First-principles data

Compound; Space group; Case; Theory; Lowest optical phonon at the zone centre (negative if imaginary) [cm⁻¹]
Ba2Zn7Al intermetallic; P-4m2; -; PET-OMat-S (machine-learned potential); 40.98
NiCu4Ag2In2 intermetallic; C2/m; -; PBEsol; 66.33
Pt5InAl4; P4/mmm; -; HSE06; 18.58
SrGa2 intermetallic; P6/mmm; uniaxially strained by +4.5% along [1-100]; MACE-MPA-0 (machine-learned potential); 82.03
GaSb2Se; R3m; -; SevenNet-l3i5 (machine-learned potential); 25.84
dhcp Al; -; (0001) plane strained biaxially by +2.25%, remaining dimensions unchanged; PET-MAD-S 1.6 (machine-learned potential); 79.55
NdPt2Zn3; P6/mmm; -; PET-OMat-S (machine-learned potential); 78.15
Si; C2/m; biaxial ε∥ = +3.6%, (010) plane; HSE06; 115.5